Q: What does r²SCAN give for a dilute Te impurity in Fe3Ir4 (I4/mmm, tetragonal)?
A: The E_sol(Te) is 1.18 eV, the ΔH_sol(Te) at saturation is 1.68 eV and the ΔV_rel(Te) is 7.7 Å3.

Q: What does r²SCAN give for a dilute Te solute in WMo (Fd-3m)?
A: The E_sol(Te) is 2.18 eV, the ΔH_sol(Te) at saturation is 2.71 eV and the ΔV_rel(Te) is 3.4 Å3.